Computed values

[DFT (PBE)] LaBiAl2O6 (space group P4/mmm): formation energy = -2.67 eV per atom